formula & space group & functional & wire-grid extinction ratio at 365 nm [dB] & wire-grid transmittance at 365 nm [%] \\
\hline
Co8Mn & #139 & Meep, on r2SCAN & 30.8 & 69 \\
O11V6 & #2 & Meep, on r2SCAN & 8.1 & 81 \\